Task: estimate the SevenNet-l3i5 (machine-learned potential) result for Cd2HgZnTe4 (P3m1, #156) (P3m1 order with 30% unlike pairs).
Answer: Hill shear modulus 12.58 GPa, aggregate Young's modulus Y (VRH) 33.78 GPa, single-crystal elastic constant C11 51.88 GPa, single-crystal elastic constant C12 30.09 GPa, single-crystal elastic constant C13 22.97 GPa and single-crystal elastic constant C33 66.18 GPa

Task: estimate the DFT (r2SCAN) result for VNbC2 (P-6m2) (at 15 GPa) (remark: doubtful: the cells may be in different spin or electronic states, so their differences needn't come from the stated change).
Answer: N(E) within ~0.2 eV of EF 0.537 states/eV per atom, Fermi velocity averaged over the Fermi surface 3.483 10⁵ m/s, spin polarisation of the electronic states near the Fermi level 15.16 % and largest atomic spin magnetic moment 0.730 Bohr magnetons

Task: estimate the PBE+U result for Li5VSi2O8 (C2).
Answer: largest atomic spin magnetic moment 1.880 Bohr magnetons

Q: What does DFT (PBEsol) give for W3Ge2Si4 (Fmm2, #42) (-1.2% uniaxial strain along [010])?
A: The calculated band gap is 0.00 eV.

Task: estimate the DFT (r2SCAN) result for a sheet of Bi2S3 (-1% biaxial strain in its plane).
Answer: calculated band gap 1.51 eV

Q: What does DFT (PBE) give for ScAlP2 (P3m1, #156)?
A: The calculated band gap is 1.67 eV.

Q: What does DFT (r2SCAN) give for Na2HgI4 (I-4, #82) (+1% biaxial strain in the (001) plane)?
A: The electron band mass is 0.55 m_e.

Q: What does LDA (VWN) give for WMoSe3Te (P3m1, #156)?
A: The calculated band gap is 0.60 eV.